Simulation summary

At the mBEEF level, V3Mo2Sn (space group Cmmm) (remark: doubtful: it includes the strain energy of another functional's geometry) shows a mixing enthalpy with respect to Cmmm Mo5Sn and Cmmm V5Sn of -112.7 meV per atom.